First-principles data

With r2SCAN meta-GGA, we obtain for GaY$_{3}$O$_{6}$ (Cmc2$_{1}$) an ion-clamped dielectric constant of 3.85.
Calculations on CoNaAs (P4/nmm) with DFT-LDA yield a net spin moment of 0.00 μ_B/atom.